crystal	functional	remark	result
CH3CH* dissociation into CH2CH* + H* on ScSi(010) (Sc/Si termination, c < a < b setting)	harmonic transition-state theory on rev-vdW-DF2	this method missed its lab check on barriers	log10 of the forward rate constant in s⁻¹ (200 °C) 8.4; log10 of the forward rate constant in s⁻¹ (300 °C) 9.1; log10 of the forward rate constant in s⁻¹ (400 °C) 9.6; log10 of the backward rate constant in s⁻¹ (300 °C, per site at unit coverages) 5.3
surface reaction AlH3Cl(ads) + RuCl3(ads) → RuHCl3(ads) + AlH2Cl(ads) on Ru(0001)	harmonic transition-state theory on r²SCAN+rVV10//rev-vdW-DF2	the same calculation in rev-vdW-DF2 missed its lab check on barriers; only an estimate, as no saddle converged	log10 of the forward rate constant in s⁻¹ (200 °C, per site at unit coverages) 7.1; log10 of the forward rate constant in s⁻¹ (300 °C, per site at unit coverages) 8.0; log10 of the forward rate constant in s⁻¹ (400 °C, per site at unit coverages) 8.6; log10 of the backward rate constant in s⁻¹ (300 °C, per site at unit coverages) 6.3
dissociation of adsorbed Ta(HBr)NBr4 to adsorbed TaNBr4 and HBr on N-terminated ε-TaN(10-11)	harmonic transition-state theory on optB88-vdW//rev-vdW-DF2	the same calculation in rev-vdW-DF2 missed its lab check on barriers; the barrier may be too low, as DFT didn't follow the whole path	log10 of the forward rate constant in s⁻¹ (200 °C) 12.8; log10 of the forward rate constant in s⁻¹ (300 °C) 12.8; log10 of the forward rate constant in s⁻¹ (400 °C) 12.9; log10 of the backward rate constant in s⁻¹ (300 °C, per site at unit coverages) -4.8
the reaction CH2CF2* → CHCF2* + H* on Ir(111)	harmonic transition-state theory on RPBE//rev-vdW-DF2	-	log10 of the forward rate constant in s⁻¹ (200 °C) 9.2; log10 of the forward rate constant in s⁻¹ (300 °C) 9.8; log10 of the forward rate constant in s⁻¹ (400 °C) 10.3; log10 of the backward rate constant in s⁻¹ (300 °C, per site at unit coverages) 8.5; log10 of the reaction probability per collision from the gas (300 °C) -3.0